Calculated properties

| formula | space group | theory | K_0 [GPa] |
|---|---|---|---|
| AlVBO4 | Imma | DFT-r2SCAN | 257 |